Computed values

With r²SCAN+U, we obtain for copper(II) metavanadate (CuV2O6) (P-1, no. 2) (metal: Li) a cathodic limit vs. Li of 3.50 V and a Q_red (first step, Li uptake) of 51 mAh/g.